| Crystal | Symmetry | Theory | Enthalpy of mixing ΔH_mix from the F-43m end members La5AgS8 and In5AgS8 [meV per atom] |
|---|---|---|---|
| Ag1 In4 La1 S8 | R3m | HSE06 | 45.89 |